Simulation summary

compound & symmetry & case & method & result \\
\hline
C$_{34}$H$_{42}$N$_6$NiS$_4$ & P-1, No. 2 & at a pressure of 3 GPa & r²SCAN+rVV10 & theoretical smallest direct gap 0.564 eV \\
TaNaLi$_2$Se$_2$S$_2$ & Fmm2, No. 42 & - & GW (G₀W₀@HSE06) & theoretical smallest direct gap 4.502 eV \\
Au3NbSe3Te & R3m & - & HSE06 & theoretical smallest direct gap 2.082 eV; median energy of the optical transitions 4.654 eV \\
MgPbHg6Se8 & Pm & - & r2SCAN & theoretical smallest direct gap 0.767 eV \\